Simulation summary

## Pb2ZrHfO6 (P4mm)
PBEsol+U results
mean electron mass: 0.33 m_e

## CaO6PbTi2 (P4mm), at 7.5 GPa
DFT-PBE results
remark: doubtful
mean electron mass: 0.67 m_e

## inverse spinel magnesium gallate (Imma), -2.4% [010] uniaxial strain, lateral dimensions fixed
GLLB-SC results
mean electron mass: 0.32 m_e

## lithium disilicate (Ccc2)
PW91 results
mean electron mass: 0.56 m_e

## Li2AsBiO6 (R3)
DFT-PBEsol results
mean electron mass: 0.48 m_e

## ordered Mg0.5Zn0.5SnO2 (P4/nmm), at 1 GPa
PBE+D3(BJ) results
mean electron mass: 0.43 m_e

## ordered In0.5Ga0.5AlO3 (Cm)
PBE+D4 results
mean electron mass: 0.29 m_e

## BeSO4 (F-43m)
DFT (LDA) results
mean electron mass: 0.71 m_e